Calculated properties

amorphous HfO2, reaction Hf-O + H2 → Hf-H + H-O of one molecule with one Hf-O bond, at one 2.35 Å bond picked for a low transition state, with the attacked Hf bonded to 6 O, and the leaving O to 3 Hf at angles of 101° and 139° to the bond, in the product
functional: r2SCAN+rVV10
remark: a learned potential made the glass; other bonds change too
r(Hf_attacked–O_leaving): 3.02 Å
distance of the molecule's attacking hydrogen atom from the attacked hafnium atom: 2.04 Å
distance of the transferred hydrogen from the incoming molecule's attacking hydrogen: 2.06 Å
distance between the leaving-group oxygen and the transferring hydrogen: 0.98 Å